Calculated properties

LaPd$_2$Al$_2$ intermetallic in P4/nmm, #129, neutral antisite palladium on the aluminum sublattice (4-fold site), vs. pure elements, 30 atoms/cell; HSE06 (remark: doubtful: it includes the strain energy of another functional's geometry); formation enthalpy: 0.47 eV
CaY$_2$Cu$_2$Al$_7$ intermetallic in C2/m, #12, neutral interstitial carbon, vs. pure elements, 36 atoms/cell; LDA (remark: doubtful: it includes the strain energy of another functional's geometry); formation enthalpy: 1.46 eV
rubidium copper carbide RbCuC$_2$ in P4$_2$/mmc, #131, neutral copper-site vacancy, vs. pure elements, 32 atoms/cell; r²SCAN+D3(BJ)-ATM; formation enthalpy: 3.49 eV
Hf4S5Se2Te in Cm, neutral Hf vacancy (next to 3 S, 1 Se and 2 Te), 24-atom cell, from the pure elements; HSE06+D3(BJ) (remark: doubtful: it includes the strain energy of another functional's geometry); formation enthalpy: 5.64 eV
YSc$_2$Pd$_4$In intermetallic in R-3m, #166, neutral antisite scandium on the yttrium sublattice, vs. pure elements, 32 atoms/cell; LDA (remark: doubtful: it includes the strain energy of another functional's geometry); formation enthalpy: 0.00 eV
Mo$_3$VS$_6$Se$_2$ in Cm, #8, neutral antisite vanadium on the molybdenum sublattice (next to 6 S), vs. pure elements, 24 atoms/cell; HSE06+D3(BJ) (remark: doubtful: it includes the strain energy of another functional's geometry); formation enthalpy: -0.45 eV
V$_{12}$MnAl$_3$ intermetallic in Pmmm, #47, neutral aluminum-site vacancy (site 1 of 2), vs. pure elements, 32 atoms/cell; HSE06 (remark: doubtful: it includes the strain energy of another functional's geometry); formation enthalpy: 4.12 eV
scandium palladium oxide Sc$_3$PdO in Cmcm, #63, neutral scandium-site vacancy (14-fold site), vs. pure elements, 30 atoms/cell; r²SCAN; formation enthalpy: 2.44 eV
Cu4Zn3 in I4/mmm, neutral Cu-on-Zn antisite (next to 10 Cu and 4 Zn), 35-atom cell, Zn-rich; PBEsol; formation enthalpy: 0.43 eV
PtPd$_3$Ga$_4$ intermetallic in R3, #146, neutral antisite palladium on the platinum sublattice, vs. pure elements, 32 atoms/cell; PET-OMat-S (machine-learned potential); formation enthalpy: 0.03 eV
zinc chromium aluminum selenide Zn$_2$Cr$_3$AlSe$_8$ in R-3m, #166, neutral antisite zinc on the chromium sublattice, vs. pure elements, 28 atoms/cell; PET-OMat-S (machine-learned potential); formation enthalpy: 0.82 eV
Co$_2$Ni$_2$GeSi$_3$ in Pm, #6, neutral silicon-site vacancy (next to 4 Co, 2 Ni and 2 Si), vs. pure elements, 32 atoms/cell; PET-OMat-S (machine-learned potential); formation enthalpy: 2.83 eV
BaYAgSSe$_2$ in Cmcm, #63, neutral antisite yttrium on the barium sublattice, vs. pure elements, 36 atoms/cell; PBEsol; formation enthalpy: 1.85 eV
In$_2$Ga$_5$P$_2$As$_5$ in Cm, #8, neutral antisite indium on the arsenic sublattice (site 1 of 5), vs. pure elements, 42 atoms/cell; r²SCAN; formation enthalpy: 2.89 eV
magnesium indium vanadium oxide MgIn$_2$VO$_6$ in R3, #146, neutral indium-site vacancy (site 2 of 2), vs. pure elements, 40 atoms/cell; r²SCAN (remark: doubtful: the reference from which the result counts may be unsound); formation enthalpy: 2.30 eV
ScIn2S4 in Imma, neutral Sc interstitial, 28-atom cell, from the pure elements; r²SCAN; formation enthalpy: -2.51 eV